DFT results

GaAl3BAs5(11-20) surface (space group No. 160), 3.9 Å thick film
functional: r²SCAN+D4
surface energy γ: 0.65 J m⁻²

Sn4S5 (space group I4/m), (001) surface, 11.1 Å film
functional: PBEsol
average nearest-neighbor distance ⟨d_NN⟩: 2.633 Å
distance between the top and bottom atomic planes of the slab: 8.826 Å
closest atom–atom distance: 2.616 Å

Y4P3Sb (space group No. 65)
functional: BLYP
calculated energy gap: 0.00 eV

HfPd6Ag (space group No. 123), copper-on-silver substitution, 1 out of 4
functional: PBEsol+DMFT
largest long-lived d-shell local moment in the paramagnetic state: 0.038 Bohr magnetons
max. d-shell μ_inst: 0.603 Bohr magnetons

Ag3Sn (space group No. 194)
functional: MACE-MPA-0 (machine-learned potential)
bulk modulus K: 61 GPa

Zr3Pt2AuAl3 (space group P-62m), (10-10) surface, 17.7 Å film
functional: HSE06
remark: doubtful: it includes the strain energy of another functional's geometry
surface energy γ: 2.14 J m⁻²

Sc2Sb2Se3Te3 (space group No. 8), two-dimensional (2D) nanosheet, 1-layer
functional: HSEsol+SOC
calculated E_g^dir: 0.807 eV

CuBSSe(010) surface (space group No. 9), 14.4 Å thick film
functional: HISS
electron affinity χ: 3.53 eV

Mn2ZnC (space group No. 160)
functional: HSE06
total magnetic moment per atom: 1.30 μB/atom

CaLaPtSi (space group No. 6)
functional: vdW-DF3-opt1
DOS near E_F (about ±0.4 eV): 0.709 states/eV per atom
energy of mixing ΔE_mix (reference states: Ca2PtSi and La2PtSi, both in space group P21/m): 1.325 meV/atom

LiTlZnSe2 (space group No. 12)
functional: PBEsol
effective mass of electrons: 0.26 mₑ

Rb3IrO4 (space group No. 139), platinum-on-iridium substitution, 1 out of 4
functional: vdW-DF2
maximum site-projected spin moment: 1.015 Bohr magnetons

PdAu2Al6 (space group Immm)
functional: PET-OMat-S (machine-learned potential)
bulk modulus K: 104 GPa

MgZrSb, (100) surface slab, around 11 Å in thickness, indices relative to the ordered structure's axes, outermost Mg exchanged for Cd
functional: r²SCAN
electron work function: 4.11 eV

Ga7Te10 (space group R32), Al substituting for Te (site 1 of 5), 1 in 20
functional: SevenNet-l3i5 (machine-learned potential)
ΔE_sub: 1.78 eV

CaCu4Zn4 (space group I4/m)
functional: PBEsol
remark: without LO-TO splitting
top zone-centre optical mode: 286 cm⁻¹